DFT results

AlAg3BaSi (P-6m2, hexagonal)
functional: GGA-PBEsol
shear modulus: 14 GPa
Young's modulus: 38 GPa

HfYN2 (R-3m, rhombohedral), pair: Hf Y
functional: a learned potential, in random cells that it relaxed and DFT didn't
MLIP ordering energy (MLIP-relaxed cells, no DFT relaxation): 43 meV/atom